Calculated properties

We ran DFT (LDA) on a neutral hydrogen interstitial defect in β-ditantalum nitride (27-atom supercell) and found that its density of states within about 0.4 eV of the Fermi energy is 0.379 states/eV per atom.
When a tungsten-on-niobium substitution in orthorhombic ordered Ta$_{0.5}$Nb$_{0.5}$Al$_{3}$ [Cmmm, orthorhombic] (-0.75% (010) epitaxial strain ({001} in tetragonal indexing), dopant fraction 1/4) is calculated with DFT-r2SCAN, the density of states within about 0.4 eV of the Fermi energy is 0.147 states/eV per atom.